## LaY2In6 in P6/mmm, (10-10) surface, 7.4 Å film
MS-PBEl results
work function: 4.04 eV

## Ta5W4Mo in P4/mmm, (1 1 0) surface, 9.1 Å thick film
HSE06 hybrid DFT results
work function: 4.90 eV

## La2Sc2BiSb in I4mm, (1 0 0) surface, 6.8 Å thick film
GGA-PBEsol results
work function: 3.17 eV

## CoNiCu4 in P3m1, (11-20) surface, 6.2 Å film
HSE06 hybrid DFT results
work function: 4.24 eV

## VRu, thin film exposing the (110) face, with a thickness of about 8 Å
r2SCAN meta-GGA results
work function: 4.71 eV

## Mo2Ru3Ni in P3m1, (11-20) surface, 6.8 Å thick film
HSE06 hybrid DFT results
work function: 4.18 eV

## Mn2Zn5, thin film exposing the (001) face, ~10 Å slab cut parallel to {11-23} of the hexagonal parent structure, with Cr occupying the outermost Mn sites
DFT-LDA results
work function: 3.52 eV

## TiTaPtAl3 in Amm2, (010) surface, 11.6 Å film
r2SCAN+SOC results
work function: 4.26 eV

## Ba2LaAg6, thin film exposing the (10-10) face, ~7 Å slab cut parallel to {11-20} of the hexagonal parent structure, with Au occupying the outermost Ag sites
r2SCAN meta-GGA results
work function: 2.76 eV

## NbVSi in Pnma, (001) surface, 7.9 Å film
HSE06 hybrid DFT results
work function: 4.17 eV

## ZrGaSe in P4/nmm, (1 0 0) surface, 5.5 Å thick film
r2SCAN meta-GGA results
work function: 4.03 eV

## SrAg2Zn in R3m, (11-20) surface, 9.1 Å thick film
HSE06 hybrid DFT results
work function: 3.37 eV

## W5Mo4 in I4/mmm, (1 1 0) surface, 13.3 Å thick film
HSEsol results
work function: 4.77 eV

## CaNiSi2 in P6_3/mmc, (11-20) surface, 9.6 Å thick film
DFT-LDA results
work function: 4.16 eV

## SnGe4C in I-4m2, (1 0 0) surface, 7.6 Å film with H-terminated surfaces
GGA-PBEsol results
work function: 4.04 eV

## Nb2Au, thin film exposing the (100) face, approximately 8 Å thick, with Zr on the outermost Nb sites
AM05 results
work function: 2.83 eV